Computed values

FeIO6Sr (P312, trigonal), (11-20) slab, slab thickness = 5.2 Å by HSE06 hybrid DFT (remark: not the ground state) -> mean distance to the closest neighbouring atom 1.843 Å, z_max − z_min of the slab's atomic positions 4.047 Å, minimum nearest-neighbour distance 1.644 Å
Mo2NiRu (I4/mmm, tetragonal), (100) slab, slab thickness = 3.8 Å by r2SCAN meta-GGA -> mean distance to the closest neighbouring atom 2.474 Å, z_max − z_min of the slab's atomic positions 1.721 Å, minimum nearest-neighbour distance 2.469 Å
TaNbCrFe (P4mm), (110) surface, 6.5 Å film by r2SCAN meta-GGA -> mean distance to the closest neighbouring atom 2.609 Å, z_max − z_min of the slab's atomic positions 4.537 Å, minimum nearest-neighbour distance 2.527 Å
Mo6NbV2W3 (Cmmm, orthorhombic), (010) slab, slab thickness = 14.0 Å by r2SCAN meta-GGA -> mean distance to the closest neighbouring atom 2.614 Å, z_max − z_min of the slab's atomic positions 12.53 Å, minimum nearest-neighbour distance 2.435 Å
Pb2SSnTe2 (P3m1, trigonal), (11-20) slab, slab thickness = 4.4 Å by HSE06 hybrid DFT -> mean distance to the closest neighbouring atom 2.839 Å, z_max − z_min of the slab's atomic positions 2.248 Å, minimum nearest-neighbour distance 2.640 Å
Ca3N2 (P-3m1), (11-20) surface, 5.8 Å film by HSE06 hybrid DFT -> mean distance to the closest neighbouring atom 2.295 Å, z_max − z_min of the slab's atomic positions 4.259 Å, minimum nearest-neighbour distance 2.218 Å
Ca2N2Zn (I4/mmm, tetragonal), (100) slab, slab thickness = 3.6 Å by r2SCAN meta-GGA -> mean distance to the closest neighbouring atom 1.979 Å, z_max − z_min of the slab's atomic positions 2.511 Å, minimum nearest-neighbour distance 1.819 Å
Ti3Sn (Cmcm), (010) surface, 10.4 Å film by r2SCAN meta-GGA -> mean distance to the closest neighbouring atom 2.799 Å, z_max − z_min of the slab's atomic positions 8.863 Å, minimum nearest-neighbour distance 2.721 Å
Mo2TaW, (010) slab, slab thickness of about 9 Å, indexed in the ordered cell, Mo atoms nearest the surface replaced with Ru by DFT (PBEsol) -> mean distance to the closest neighbouring atom 2.659 Å, thickness between the outermost atoms 6.827 Å, substituent–host nearest-neighbor distance in the film 2.585 Å
PdTi, (100) slab, ~11 Å thick, outermost Pd replaced by Pt by DFT (PBEsol) -> mean distance to the closest neighbouring atom 2.638 Å, thickness between the outermost atoms 9.228 Å, substituent–host nearest-neighbor distance in the film 2.575 Å
LaScP2, (11-20) film, about 12 Å thick (on the ordered crystal's own axes), with Y for the outermost La by DFT (PBEsol) -> mean distance to the closest neighbouring atom 2.664 Å, thickness between the outermost atoms 9.944 Å, substituent–host nearest-neighbor distance in the film 2.696 Å
Ag4Au4Pd (I4/mmm, tetragonal), (110) slab, slab thickness = 12.2 Å by r2SCAN meta-GGA -> mean distance to the closest neighbouring atom 2.848 Å, z_max − z_min of the slab's atomic positions 10.22 Å, minimum nearest-neighbour distance 2.827 Å